Computed values

* Ba5Au2O8 (I4/mmm): PBEsol formation energy per atom -2.00 eV/atom
* Pt4AgTiCu4 (Pmmm): HSE06 V/N 14.1 Å³ per atom
* LaAuSO2 (P21): HSE06 theoretical minimum vertical band gap 2.556 eV
* MgPb3SnS5 (R3m): r2SCAN+SOC (remark: doubtful: it includes the strain energy of another functional's geometry) formation energy per atom -0.71 eV/atom
* BaAu2Sn2 (I4/mmm), constrained to the BaAu2Ga2 lattice: r²SCAN (remark: without LO-TO splitting) maximum zone-center phonon frequency (no LO-TO splitting) 181 cm-1
* HfSn2GeO8 (Immm): PBEsol lowest q = 0 optical phonon frequency ν_opt (minus sign if imaginary) 62.88 cm-1, average ε_∞ 4.732, mean phonon thermal conductivity κ_ph at a temperature of 300 K 13.05 W/m·K, lattice thermal conductivity (κ_xx + κ_yy + κ_zz)/3 at 300 K with one isotope per element 13.26 W/m·K, n_∞ (orientational average) 2.175
* Cd2Ag3 (Immm), -4.5% uniaxial strain along [001]: PET-OMat-S (machine-learned potential) strain energy per atom 7.674 meV/atom, σ_uniaxial (tensile > 0) -3.234 GPa
* Cr2Sn3Ge (Amm2): PBEsol (remark: doubtful: it relaxed to a cell whose proportions differ from the given one's by over 8%) formation energy per atom 0.28 eV/atom